Simulation summary

crystal  symmetry  functional  remark  result
SnSSe  #8  PBEsol+D3  doubtful: it includes the strain energy of another functional's geometry  relative energy vs. the Cm ordering with 50% heteroatomic pairs 4.728 meV/atom
ZnNiBi2  #164  vdW-DF-C09  -  atomic volume 21.5 Å3/atom